{"formula": "TiV2Mo", "case": "(110) surface slab, about 9 Å thick", "xc": "DFT-PBEsol", "cell length a [angstrom]": 4.317, "b lattice parameter [angstrom]": 6.106, "mean NN distance [angstrom]": 2.524, "vertical height h between the lowest and highest atoms [angstrom]": 6.606}
{"formula": "Mg4CdZnO6", "sg": "No. 12", "case": "neutral magnesium vacancy (site 1 of 2), 24-atom cell", "xc": "TASK", "calculated widest DOS gap near the Fermi level EF [eV]": 3.809, "calculated energy gap between occupied and unoccupied states [eV]": 0.000}
{"formula": "BaNiO3", "sg": "P63mc", "case": "Sc substituting for Ba, 1 in 6", "xc": "TASK", "total spin moment per cell [Bohr magnetons]": 0.982, "largest atomic spin magnetic moment [Bohr magnetons]": 0.294}
{"formula": "Ga3Al3P5As", "sg": "No. 3", "case": "neutral phosphorus on the aluminum site (next to 1 As and 3 P), 24-atom cell", "xc": "hybrid DFT (HSE06)", "remark": "doubtful", "calculated widest DOS gap near the Fermi level EF [eV]": 0.765, "total spin moment per cell [Bohr magnetons]": 0.250, "largest atomic spin magnetic moment [Bohr magnetons]": 0.040}
{"formula": "CuAs2Se", "sg": "No. 156", "case": "ultrathin sheet, 2 layers", "xc": "HSE06+D3(BJ)", "calculated bandgap [eV]": 0.0}
{"formula": "GeGaBiS", "sg": "No. 156", "xc": "HSE06+D3", "calculated bandgap [eV]": 0.4}
{"formula": "ScZrTi2P2", "sg": "No. 107", "xc": "DFT (r2SCAN)", "volume per atom [A^3/atom]": 17}
{"formula": "LaCoN3", "sg": "C2/m", "case": "neutral N vacancy (site 1 of 3), 30-atom cell, from the pure elements", "xc": "DFT (r2SCAN)", "formation energy [eV]": 1.8}